DFT results

We ran GGA-PBE on the (110) facet of orthorhombic tridymite (silicon(IV) oxide) in C222₁ (4.4 Å film) and found that its electron affinity χ is 2.9 eV. In experiments on SiO2 (phase not stated), the electron affinity is 0.9 eV.
We ran PET-MAD-S 1.6 (machine-learned potential) on orthorhombic barium dichloride(001) (9.4 Å film) and found that its surface energy γ is 0.3 J m⁻².
When In₃GaTe₂Se₂ in Cm is calculated with PBE+D3(BJ), the average layer-to-layer distance is 8.517 Å.
When TaNbC₂ in P6̄m2 is calculated with GGA-PBEsol, the density of states within about 0.4 eV of the Fermi energy is 0.739 states/eV per atom.